First-principles data

Compound  Space group  Case  Theory  Remark  Result
orthorhombic GaIn3P2Sb2  Fmm2  -  SevenNet-l3i5 (machine-learned potential)  -  bulk modulus K 47 GPa
monoclinic SnTaSe4  P2/m  neutral vacant tin site, pure-element reservoirs, 24-atom supercell  LDA  doubtful: it includes the strain energy of another functional's geometry  defect formation energy 2.11 eV